DFT results

We ran DFT-r2SCAN on the (111) facet of orthorhombic Mo3Mn3B8 (#25) and found that its surface energy is 2.1 J/m^2. We ran r²SCAN+D4 on the (010) facet of monoclinic As2TeS6 (#12) and found that its surface energy is 0.2 J/m^2. We ran DFT-r2SCAN on the (211) facet of L12 Fe3Ge and found that its surface energy is 2.0 J/m^2. We ran DFT-r2SCAN on the (011) surface of MgIn2S4 (Imma) and found that its surface energy is 0.6 J/m^2. When the (221) facet of cubic V6AuAl (#200) is calculated with DFT-r2SCAN, the surface energy is 2.4 J/m^2. We ran DFT-r2SCAN on the (031) facet of orthorhombic LaNd2Co (#62) and found that its surface energy is 0.8 J/m^2. We ran DFT-r2SCAN on the (114) facet of tetragonal ZrPd2Al5 (#139) and found that its surface energy is 1.5 J/m^2. When the (10-1) facet of monoclinic LaSb3Se6 (#11) is calculated with DFT-r2SCAN, the surface energy is 0.2 J/m^2. When the (100) facet of tetragonal RbInTe2 (#140) is calculated with DFT-r2SCAN, the surface energy is 0.2 J/m^2. When the (10-17) facet of rhombohedral GeSb2Se4 (#160) is calculated with r²SCAN+rVV10 (remark: may be polar), the surface energy is 0.4 J/m^2. We ran r²SCAN+rVV10 on the (103) surface of chalcopyrite CdGeP2 (I-42d) and found that its surface energy is 0.9 J/m^2. We ran DFT-r2SCAN on the (101) facet of orthorhombic Pr2AuP3 (#62) (remark: perhaps lowered by a distortion) and found that its surface energy is 0.9 J/m^2.